{"compound": "C₄H₃N₃", "space_group": "Pc", "method": "r²SCAN+rVV10", "calculated minimum direct energy gap [eV]": 4.66}